Computed values

Compound	Space group	lab value	Theory	Result
copper(II) iodate	P21, #4	density = 5.275 g/cm³ (α, monoclinic)	r2SCAN+U	density ρ 5.19 g/cm^3; decomposition energy (negative if stable) -60 meV atom⁻¹
CdAl5O8	F-43m	-	DFT (r2SCAN)	density ρ 4.40 g/cm^3; decomposition energy (negative if stable) 307 meV atom⁻¹; cohesive energy of the solid 5.72 eV per atom; DOS(E_F) 0.09 per eV per atom